Calculated properties

The (100) face of Pd3Au3Cu2 in No. 71 (5.9 Å thin film) was studied in PET-MAD-S 1.6 (machine-learned potential), where its E_surf equals 1.5 J/m2. The (110) face of HoOH in No. 216 (3.7 Å thin film) was studied in PBEsol+SOC, where its E_vac − E_CBM equals 3.7 eV.